Calculations on H at an interstitial site in a-InGaZnO4 (charge: -1, H–Ga bond: 1.65 Å, H–Zn bond: 1.70 Å, nearest O to H: 2.36 Å) with DFT (r2SCAN) (remark: a learned potential made the glass; this method's wavenumbers just missed their lab check) yield a top harmonic frequency among the H vibrations of 1721 1/cm and a Bader charge of H of -0.45 e.
With DFT (r2SCAN), we obtain for an O vacancy holding one H in amorphous In-Ga-Zn oxide (In:Ga:Zn = 4:1:1) (charge +1, with H bonded to In at 2.02 Å, In at 2.14 Å, In at 2.30 Å, and 2.47 Å from the nearest O) (remark: a learned potential made the glass; this method's wavenumbers just missed their lab check) a top harmonic frequency among the H vibrations of 1080 1/cm and a Bader charge of H of -0.51 e.
With DFT (r2SCAN), we obtain for interstitial H in amorphous In-Ga-Zn oxide (In:Ga:Zn = 1:1:2) (charge -1, with H bonded to Zn at 1.63 Å, In at 1.87 Å, and 2.48 Å from the nearest O) (remark: a learned potential made the glass; this method's wavenumbers just missed their lab check) a top harmonic frequency among the H vibrations of 1642 1/cm and a Bader charge of H of -0.42 e.
Calculations on single hydrogen atom at an oxygen vacancy site in amorphous In-Ga-Zn oxide, cation ratio In:Ga:Zn = 2:1:2 (charge: +1, H–Zn bond: 1.63 Å, H–In bond: 1.88 Å, nearest O to H: 2.56 Å) with DFT (r2SCAN) (remark: a learned potential made the glass; this method's wavenumbers just missed their lab check) yield a top harmonic frequency among the H vibrations of 1791 1/cm and a Bader charge of H of -0.44 e.
With DFT (r2SCAN), we obtain for H_i defect in amorphous In-Sn-Zn oxide, cation ratio In:Sn:Zn = 3:1:2 (charge: -1, H–Sn bond: 1.74 Å, H–In bond: 2.10 Å, nearest O to H: 2.42 Å) (remark: a learned potential made the glass; this method's wavenumbers just missed their lab check) a top harmonic frequency among the H vibrations of 1874 1/cm and a Bader charge of H of -0.43 e.
Calculations on H_i defect in amorphous In-Ga-Zn oxide, cation ratio In:Ga:Zn = 2:1:3 (total charge -1, r(H–Zn)₁ = 1.59 Å, r(H–Zn)₂ = 1.65 Å, r(H···O) = 2.34 Å to the nearest O) with DFT (r2SCAN) (remark: a learned potential made the glass; this method's wavenumbers just missed their lab check) yield a top harmonic frequency among the H vibrations of 1839 1/cm and a Bader charge of H of -0.41 e.
Calculations on interstitial H in amorphous In-Ga-Zn oxide (In:Ga:Zn = 3:1:1) (charge -1, with H bonded to In at 1.80 Å, In at 2.17 Å, and 2.46 Å from the nearest O) with DFT (r2SCAN) (remark: a learned potential made the glass; this method's wavenumbers just missed their lab check) yield a top harmonic frequency among the H vibrations of 1534 1/cm and a Bader charge of H of -0.45 e.
Calculations on an H-occupied O vacancy in amorphous In-Ga oxide with In:Ga = 1:1 (charge: +1, H–Ga bond: 1.65 Å, H–In bond: 2.12 Å, nearest O to H: 2.45 Å) with DFT (r2SCAN) (remark: a learned potential made the glass; this method's wavenumbers just missed their lab check) yield a top harmonic frequency among the H vibrations of 1609 1/cm and a Bader charge of H of -0.48 e.
Calculations on an O vacancy holding one H in amorphous In2O3 (charge +1, with H bonded to In at 1.88 Å, In at 1.95 Å, and 2.48 Å from the nearest O) with DFT (r2SCAN) (remark: a learned potential made the glass; this method's wavenumbers just missed their lab check) yield a top harmonic frequency among the H vibrations of 1441 1/cm and a Bader charge of H of -0.45 e.
Calculations on interstitial H in amorphous In-Zn oxide (In:Zn = 1:5) (charge -1, with H bonded to Zn at 1.62 Å, Zn at 1.87 Å, Zn at 2.05 Å, and 2.69 Å from the nearest O) with DFT (r2SCAN) (remark: a learned potential made the glass; this method's wavenumbers just missed their lab check) yield a top harmonic frequency among the H vibrations of 1577 1/cm and a Bader charge of H of -0.43 e.
Calculations on an H-occupied O vacancy in amorphous In-Ga oxide with In:Ga = 2:1 (charge: +1, H–Ga bond: 1.65 Å, H–In bond: 2.11 Å, nearest O to H: 2.69 Å) with DFT (r2SCAN) (remark: a learned potential made the glass; this method's wavenumbers just missed their lab check) yield a top harmonic frequency among the H vibrations of 1554 1/cm and a Bader charge of H of -0.48 e.
With DFT (r2SCAN), we obtain for single hydrogen atom at an oxygen vacancy site in amorphous In-Ga-Zn oxide, cation ratio In:Ga:Zn = 5:1:6 (q = +1, H bound to 3 In at 1.71/2.25/2.45 Å, closest H···O contact 2.37 Å) (remark: a learned potential made the glass; this method's wavenumbers just missed their lab check) a top harmonic frequency among the H vibrations of 1825 1/cm and a Bader charge of H of -0.42 e.
Calculations on single hydrogen atom at an oxygen vacancy site in amorphous In-Ga-Zn oxide, cation ratio In:Ga:Zn = 3:2:1 (charge: +1, H–In bond: 1.77 Å, H–Zn bond: 1.93 Å, nearest O to H: 2.43 Å) with DFT (r2SCAN) (remark: a learned potential made the glass; this method's wavenumbers just missed their lab check) yield a top harmonic frequency among the H vibrations of 1668 1/cm and a Bader charge of H of -0.37 e.
With DFT (r2SCAN), we obtain for interstitial H in amorphous In-Ga oxide (In:Ga = 1:2) (charge -1, with H bonded to In at 1.77 Å, and 2.38 Å from the nearest O) (remark: a learned potential made the glass; this method's wavenumbers just missed their lab check) a top harmonic frequency among the H vibrations of 1646 1/cm and a Bader charge of H of -0.42 e.
Calculations on H at an interstitial site in amorphous In-Zn oxide (In:Zn = 5:1 at. ratio) (total charge -1, r(H–In)₁ = 1.86 Å, r(H–In)₂ = 2.03 Å, r(H···O) = 2.44 Å to the nearest O) with DFT (r2SCAN) (remark: a learned potential made the glass; this method's wavenumbers just missed their lab check) yield a top harmonic frequency among the H vibrations of 1393 1/cm and a Bader charge of H of -0.43 e.
With DFT (r2SCAN), we obtain for single hydrogen atom at an oxygen vacancy site in amorphous In-Ga-Zn oxide, cation ratio In:Ga:Zn = 3:1:2 (charge: +1, H–Zn bond: 1.91 Å, H–In bond: 1.94 Å, nearest O to H: 2.63 Å) (remark: a learned potential made the glass; this method's wavenumbers just missed their lab check) a top harmonic frequency among the H vibrations of 1246 1/cm and a Bader charge of H of -0.50 e.